DFT results

rhombohedral GeP2Se6 [R3, #146] was studied in TASK, where its calculated min. direct gap minus Eg (TASK mGGA) equals 0.16 eV.

MnVO4 [Imma] was studied in r2SCAN, where its site magnetic moment (max.) equals 3.14 μB, its saturation magnetisation μ_0M_s equals 0.00 T and its energy change from FM to the most stable non-FM ordering equals -62 meV per magnetic atom.